Computed values

* BaPbO3 [Imma]: r²SCAN density 8.26 g/cm³, energy above competing phases -30 meV/atom, cohesive energy 4.59 eV/atom; vs lab value: BaPbO3 (perovskite type): density 8.352 g/cm³ (X-ray cell volume)
* monoclinic CsSbSe2 [P2_1/c]: r²SCAN+rVV10 density 4.87 g/cm³, energy above competing phases -19 meV/atom, cohesive energy 3.09 eV/atom; vs lab value: density 4.92 g/cm³ (direct density measurement)
* cubic Hg-Pb compound HgPb26 [Fm-3m]: r²SCAN density 11.11 g/cm³, energy above competing phases 0 meV/atom, cohesive energy 2.73 eV/atom, states at Fermi level 0.42 per eV per atom
* monoclinic lithium cadmium germanide (LiCdGe) [P2_1/c]: r²SCAN density 5.14 g/cm³, energy above competing phases 63 meV/atom, cohesive energy 2.34 eV/atom, states at Fermi level 0.01 per eV per atom
* orthorhombic zirconium iron nitride (Zr3FeN) [Cmcm]: r²SCAN density 6.96 g/cm³, energy above competing phases 47 meV/atom, cohesive energy 6.15 eV/atom, states at Fermi level 0.68 per eV per atom
* orthorhombic lead copper telluride (PbCu2Te3) [Imm2]: r²SCANh density 6.70 g/cm³
* hexagonal Nd-Au-In compound NdAuIn [P-62m]: r²SCAN density 10.38 g/cm³, energy above competing phases -64 meV/atom, states at Fermi level 0.44 per eV per atom
* rhombohedral Ag8TaB7C32N32 [R3]: r²SCAN density 2.14 g/cm³, energy above competing phases 626 meV/atom, cohesive energy 5.55 eV/atom
* monoclinic Fe-Pd compound Fe5Pd7 [C2/m]: r²SCAN density 10.12 g/cm³, energy above competing phases 32 meV/atom, cohesive energy 4.44 eV/atom, states at Fermi level 0.64 per eV per atom
* rhombohedral Ag-Ga-Al compound AgGaAl2 [R-3m]: r²SCAN density 5.80 g/cm³, energy above competing phases 45 meV/atom, cohesive energy 3.20 eV/atom, states at Fermi level 0.30 per eV per atom
* tetragonal vanadium antimonide (V5Sb4) [I4/m], spin polarization neglected: r²SCAN density 7.36 g/cm³, cohesive energy 3.89 eV/atom, states at Fermi level 0.739 per eV per atom
* RbNd2CuS4 [Cmcm]: r²SCAN+rVV10 density 4.71 g/cm³, energy above competing phases -16 meV/atom
* SrAu2Sn2 [P4/nmm]: r²SCAN density 9.48 g/cm³, energy above competing phases -31 meV/atom, cohesive energy 3.62 eV/atom, states at Fermi level 0.36 per eV per atom
* orthorhombic CdSiAsP [I2_12_12_1]: r²SCAN density 4.54 g/cm³, energy above competing phases 6 meV/atom
* ilmenite-type SnTiO3 [R-3]: r²SCAN+U+rVV10 density 4.68 g/cm³, energy above competing phases 30 meV/atom
* orthorhombic Y-Ir-Al compound Y3Ir3Al [Cmcm]: r²SCAN density 10.01 g/cm³, energy above competing phases 4 meV/atom, cohesive energy 6.29 eV/atom, states at Fermi level 0.53 per eV per atom